Simulation summary

When a (001)-oriented MnP-type RhSb surface (slab thickness = 15.8 Å) is calculated with DFT (r2SCAN), the surface energy is 1.00 J/m².

We ran DFT (r2SCAN) on Cd on the Zn site (Cd_Zn) (next to 2 Ni and 7 Zn) in orthorhombic NiZn₆ [Cmcm] (1 out of 24) and found that its lattice constant a is 7.307 Å, its lattice constant b is 6.474 Å, its lattice constant c is 8.355 Å, its mean distance from the doped site to its 9 nearest neighbours is 2.804 Å and its change in volume per atom is 1.852 %.